Simulation summary

Q: What does GGA-PBEsol give for ordered Zn0.5Hg0.5Te (P3m1, #156) (+1.5% (11-20) biaxial strain) (remark: without LO-TO splitting)?
A: The highest optical phonon frequency at Γ is 175 cm-1.

Q: What does MS2 give for W2IrPt (P4/mmm, #123) (remark: doubtful)?
A: The electronic density of states near the Fermi level (within about 0.2 eV) is 0.498 states/eV per atom and the mean magnitude of the group velocity on the Fermi surface is 5.402 10⁵ m/s.

Task: estimate the LDA result for Ti2Pt2S6TeSe (Cm) (on the lattice of Sn2Pt2S6TeSe) (remark: doubtful: the gap is so narrow that the bands may be crossed or inverted).
Answer: calculated band gap 0.07 eV

Task: estimate the HISS result for ScIr3Al2 (P4/mmm, #123).
Answer: electronic density of states near the Fermi level (within about 0.2 eV) 0.141 states/eV per atom

Task: estimate the SevenNet-0 (machine-learned potential) result for ordered Mg0.5Cd0.25Zn0.25O (P-4m2, #115) (+1% strain along the [001] axis, no transverse cell relaxation).
Answer: ΔE vs. the undeformed cell 0.549 meV atom⁻¹ and stress along the uniaxial loading direction (positive for tension) 1.306 GPa

Task: estimate the r²SCAN+D3(BJ) result for Nb2CdCl6 (C2/m, #12).
Answer: atomic volume 21.6 Å³/atom

Q: What does GGA-PBEsol give for ordered BaZn2AlSi0.5Ge0.5 (Amm2, #38) (-2.25% strain along the [001] axis, no transverse cell relaxation) (remark: without LO-TO splitting)?
A: The highest optical phonon frequency at Γ is 359 cm-1.

Task: estimate the WC result for PdPtH6 (R-3).
Answer: calculated band gap 0.00 eV

Task: estimate the HSE06 result for NbAuAl2 (P4/mmm) (-2% biaxial strain in the (100) plane).
Answer: calculated band gap 0.00 eV

Q: What does r²SCAN give for RbLiTlSb (R3m)?
A: The length of lattice vector a is 4.771 Å, the cell parameter along the c axis is 20.83 Å, the ρ is 5.077 g cm⁻³ and the mean nearest-neighbour (NN) spacing is 3.120 Å.

Q: What does PET-OMat-S (machine-learned potential) give for PtRuNi2Si2 (P4mm, #99)?
A: The frequency of the lowest Γ-point optical mode (negative values denote imaginary frequencies) is 106.2 cm-1.

Q: What does r²SCAN give for ScAl5N6 (P-4m2, #115) (+1.6% (110) biaxial strain)?
A: The calculated band gap is 3.06 eV.

Task: estimate the r²SCAN+D3(BJ) result for SbH (Aem2, #39).
Answer: atomic volume 20.5 Å³/atom

Task: estimate the r²SCAN+D4+SOC result for In2S (Cmcm) (-3% biaxial strain in the (001) plane) (remark: doubtful).
Answer: ΔE vs. the undeformed cell 20.86 meV atom⁻¹

Q: What does GGA-PBEsol give for MoW3N8 (P-6m2)?
A: The elastic tensor component C33 is 1016 GPa, the elastic tensor component C44 is 230.6 GPa, the ω_max(Γ) of the simulation cell is 1095 cm-1, the enthalpy of mixing ΔH_mix from the P-6m2 end members MoN2 and WN2 is -1.164 meV atom⁻¹, the ν_VRH is 0.239 and the polycrystalline P-wave velocity is 7.825 km s⁻¹.

Q: What does TASK give for ordered Mg0.5Cd0.25Zn0.25Te (Pmm2, #25)?
A: The effective mass of electrons is 0.21 m₀.

Q: What does r²SCAN give for LaAl2LuO6 (P3m1)?
A: The directional harmonic mean hole mass ⟨1/m_h*⟩⁻¹ is 1.667 m₀.

Q: What does GGA-PBEsol give for Hf2GaN (R3m) (at 10 GPa)?
A: The bulk resistivity at room temperature is 19.3 μΩ cm.

Q: What does PET-OMAD-S (machine-learned potential) give for ScTiN (P3m1, #156)?
A: The K_0 is 128 GPa.

Q: What does GGA-PBEsol give for BaCuSn (Imm2, #44) (remark: without LO-TO splitting)?
A: The highest optical phonon frequency at Γ is 148 cm-1.

Task: estimate the r²SCAN result for MgHg2SSe2 (Immm, #71) (remark: doubtful).
Answer: mean nearest-neighbour (NN) spacing 2.732 Å and b-axis length 5.464 Å

Task: estimate the SevenNet-0 (machine-learned potential) result for YAuP (P-6m2, #187).
Answer: frequency of the lowest Γ-point optical mode (negative values denote imaginary frequencies) 30.31 cm-1

Q: What does r²SCAN give for TiTaAl4 (Amm2)?
A: The bulk resistivity at room temperature is 15.8 μΩ cm.

Task: estimate the optB88-vdW result for HgBe3S2Te2 (R3m, #160) (remark: doubtful: it includes the strain energy of another functional's geometry).
Answer: heat of formation -0.64 eV/atom

Q: What does GGA-PBEsol give for Ta2Ti3N5 (P-6m2, #187) (constrained to the Ta2W3N5 lattice) (remark: doubtful: two programs disagree under PBEsol)?
A: The magnetic moment per atom is 0.15 Bohr magnetons per atom.

Task: estimate the SevenNet-0 (machine-learned potential) result for Hf2GeN4 (P-3m1) (remark: doubtful: the cell is unstable against strain in DFT).
Answer: elastic tensor component C11 202.1 GPa, elastic tensor component C12 102.7 GPa, elastic tensor component C13 110.8 GPa, elastic tensor component C33 298.8 GPa and elastic tensor component C44 -22.41 GPa

Task: estimate the rVV10 result for Cu2VS4 (P-42m, #111) (+2.4% (001) biaxial strain).
Answer: frequency of the lowest Γ-point optical mode (negative values denote imaginary frequencies) 76.40 cm-1

Q: What does MACE-MPA-0 (machine-learned potential) give for ordered TiSnTe1.5S0.5Se2 (P1, #1)?
A: The arithmetic mean of the Voigt and Reuss shear moduli is 6.45 GPa, the E_Hill is 15.31 GPa, the ω_max(Γ) of the simulation cell is 337.5 cm-1, the enthalpy of mixing ΔH_mix from the C2 end members TiSnS2Se2 and TiSnTe2Se2 is -0.636 meV atom⁻¹, the ν_VRH is 0.186 and the polycrystalline P-wave velocity is 1.966 km s⁻¹.

Q: What does rVV10 give for HPbSeCl (C2/m, #12)?
A: The directional harmonic mean hole mass ⟨1/m_h*⟩⁻¹ is 0.635 m₀ and the ω_max(Γ) of the simulation cell is 2261 cm-1.

Q: What does r²SCAN+rVV10 give for KLi2VO4 (I-42m)?
A: The atomic volume is 12.2 Å³/atom.

Task: estimate the r²SCAN result for Y2Ni2Ga (Immm, #71) (-0.75% (001) biaxial strain).
Answer: frequency of the lowest Γ-point optical mode (negative values denote imaginary frequencies) 124.9 cm-1

Task: estimate the SevenNet-l3i5+D3(BJ) (machine-learned potential) result for YScIn2N4 (P4mm) (+2% biaxial strain in the (001) plane).
Answer: frequency of the lowest Γ-point optical mode (negative values denote imaginary frequencies) 100.0 cm-1